Computed values

formula; space group; case; method; remark; workfunction [eV]
Ti4NiGe3; I4/mcm; (100) surface, 9.7 Å film; r²SCAN; doubtful; 3.94
RhMnSrGe2; -; thin film exposing the (100) face, about 8 Å thick, with Fe for the outermost Mn; r²SCAN; doubtful; 3.82